First-principles data

crystal	space group	case	method	remark	result
nickeline (NiAs)	P63/mmc	neutral As-on-Ni antisite, 32-atom cell	LDA	-	N(E) within ~0.4 eV of EF 0.547 states/eV per atom
Ti6SnGePt	No. 174	-	optB86b-vdW	-	N(E) within ~0.4 eV of EF 1.077 states/eV per atom
GdSeO3Cl(010)	No. 62	7.0 Å thick layer	BEEF-vdW	-	maximum site-projected spin moment 6.756 μ_B
211 MAX phase AlTi2C	-	Sc_Ti, 25% Sc-doped	MS-PBEl	-	N(E) within ~0.4 eV of EF 0.448 states/eV per atom
ZnAuZr2	No. 139	In_Zn, 1 in every 8 substituted	r²SCAN	-	N(E) within ~0.4 eV of EF 0.914 states/eV per atom
Fe4Co	Fmmm	-	r²SCAN	-	cell length a 2.852 Å; lattice parameter b 4.031 Å; c-axis lattice parameter 20.07 Å; mass density 8.125 g/cm³; ⟨dNN⟩ 2.450 Å; minimum nearest-neighbour distance 2.438 Å
AlIn6ScN8	No. 12	neutral V_In (site 1 of 3), vs. pure elements, 32 atoms/cell	HSE06	doubtful: it includes the strain energy of another functional's geometry	E_form 5.8 eV
Sn2Ge3Se2Te3	R3m	(11-20) surface, 6.3 Å film	rMS-RPBEl	-	ionization potential 4.8 eV
MoSmO4	No. 141	-	PBEsol	-	theoretical band gap 0.0 eV
InAl3BAs5	R3m	(11-20) surface, 3.9 Å film	PBEsol	-	surface energy σ 0.5 J/m²
GaInNAs(11-20)	No. 160	3.7 Å thick layer	r²SCAN	-	electron affinity 3.7 eV
Sc3PdO	I4/mcm	(100) surface, 12.1 Å film	r²SCAN	-	N(E) within ~0.2 eV of EF 0.786 states/eV per atom
Pd5O8	F-43m	-	r²SCAN	-	bulk modulus B 131 GPa
Ta2TiB4	No. 71	W_Ta, 1 in every 10 substituted	HSE06	-	substitution energy 1.0 eV
Y8CoIn3	P63mc	neutral Y-on-In antisite, 24-atom cell	HSE06	-	theoretical gap between the highest occupied and lowest unoccupied levels 0.036 eV
CoRu4Ta2Ti3(110)	No. 99	4.3 Å thick layer	LDA	-	N(E) within ~0.2 eV of EF 0.834 states/eV per atom